Simulation summary

HSE06 run on Cd4SnS5 in Imm2 finished: E_f = -0.63 eV per atom
PET-OMAD-S (machine-learned potential) run on Mo5NbTa2 in I4/mmm, No. 139 finished: E_f = -0.13 eV per atom
r2SCAN run on Zr2W3Al in R-3m finished: E_f = -0.18 eV per atom
LDA run on GeSc2Se4 in R-3m, No. 166 finished: E_f = -0.65 eV per atom